clean NiAl(110), ordered monolayer of the phosphonic acid C12H24F3O3P (R-PO(OH)2 → RPO3H* + ½ H2, R = 12,12,12-trifluorododecyl), 1-molecule cell, 4.33 molecules/nm²; optB88-vdW on rev-vdW-DF2 geometries (remark: not checked against measurements; noisy by about 0.05 eV); surface work function prior to functionalisation: 4.92 eV
clean Ta(110), ordered monolayer of the carboxylic acid C13H23F3O2 (R-COOH → RCOO* + ½ H2, R = 12,12,12-trifluorododecyl), 2-molecule cell, 3.72 molecules/nm²; optB88-vdW on rev-vdW-DF2 geometries (remark: not checked against measurements; noisy by about 0.05 eV); surface work function prior to functionalisation: 4.99 eV